Calculated properties

With r2SCAN+D3(BJ), we obtain for TiPtS2Se2 (P-3m1) (at 3 GPa) a volumetric change of -6.784 %.

Calculations on InAl4N5 (R-3m, no. 166) (at 12 GPa) with r2SCAN meta-GGA yield a volumetric change of -4.233 %.

Calculations on LiNbO3-type magnesium metasilicate (at 4.5 GPa) with r2SCAN meta-GGA yield a volumetric change of -1.757 %.

Calculations on LiBSe2 (I-42d, no. 122) (at 4.5 GPa) with r2SCAN meta-GGA yield a volumetric change of -6.526 %.

Calculations on Ag2InGaTe4 (I-4, no. 82) (at 2 GPa) with HSE06 hybrid DFT yield a volumetric change of -4.181 %.

Calculations on CoC2N2S2 (C2/m, no. 12) (at 2 GPa) with r2SCAN+rVV10 yield a volumetric change of -6.706 %.

Calculations on hafnium indium carbide MAX phase (at 8 GPa) with r2SCAN meta-GGA yield a volumetric change of -5.025 %.

With r2SCAN meta-GGA, we obtain for ZrAgGa2 (P4/mmm, no. 123) (at 3 GPa) a volumetric change of -2.480 %.

With r2SCAN meta-GGA, we obtain for GaAl2N3 (P-3m1, no. 164) (at 6 GPa) a volumetric change of -2.142 %.

With r2SCAN+D3(BJ), we obtain for Hf3Zr2S6Se4 (P3m1, no. 156) (at 0.5 GPa) a volumetric change of -1.587 %.

With r2SCAN+D3(BJ), we obtain for C5P4 (R3c) (at 1 GPa) a volumetric change of -10.24 %.

With r2SCAN meta-GGA, we obtain for FeCu4S4 (I-42m, no. 121) (at 3 GPa) a volumetric change of -3.189 %.